1. HfV2O7 [Pa-3], Bi substituting for V, 1 in 8: DFT-HSE06 calculated widest gap in the density of states around EF 3.535 eV, calculated E_LUMO − E_HOMO 3.535 eV
2. CdI2-type PdTe2, Ir-for-Pd substitution, 11.1% Ir-doped: DFT-PBEsol density of states within about 0.4 eV of the Fermi energy 0.462 states/eV per atom
3. magnesium aluminum gallium oxide (Mg2Al3GaO8) [R-3m, no. 166]: DFT-r2SCAN CBM effective mass 0.37 m0
4. magnesium nickel arsenide (MgNi4As2) [P42/mnm, no. 136], neutral As vacancy defect, 28-atom supercell, elemental reference states: DFT (LDA) (remark: doubtful: it includes the strain energy of another functional's geometry) E_f 2.06 eV